| crystal | case | functional | remark | result |
|---|---|---|---|---|
| a Si vacancy near the interface of nitrided SiO2 on Si(110) | 8.4 Å into the Si from interface 1, at a site bonded to 4 Si | DFT (r2SCAN) | one site in one model; one charge is only metastable; the same calculation in HSE06 missed its lab check | (+2/+1) charge transition level above the Si VBM -0.23 eV; (+1/0) charge transition level above the Si VBM -0.01 eV |
| vacancy on the Si site near the interface of the HfO2/SiO2 layers on Si(110) | SiO2/Si(110) interface 1 at the upper face of the Si, 2.8 Å deep in Si, site with Si coordination number 4 | hybrid DFT (HSE06) | one site in one model; one charge is only metastable; includes a wider rearrangement of the stack; not converged with the cell's size; this method missed its lab check | (+2/0) charge transition level above the Si VBM -0.13 eV; (+2/0) charge transition level below the CBM of Si 1.25 eV; (+2/0) charge transition level above the VBM of amorphous SiO2 3.42 eV; EC − Et (+2/0, a-SiO2) 4.05 eV; (+2/0) charge transition level above the VBM of amorphous HfO2 2.73 eV; EC − Et (+2/0, a-HfO2) 2.82 eV |